DFT results

Within r2SCAN+rVV10, ordered Ba0.5Ca0.5Se (space group P4/nmm) is found to have an average volume per atom of 31 A^3/atom.

Ta2FeRh9 (space group P4/mmm) was studied in DFT-r2SCAN, where its average volume per atom equals 14 A^3/atom.

Within DFT-r2SCAN, MnCo2Pt8 (space group C2/m) is found to have an average volume per atom of 15 A^3/atom.

CaPdAs (space group P63/mmc) was studied in DFT-r2SCAN, where its average volume per atom equals 21 A^3/atom.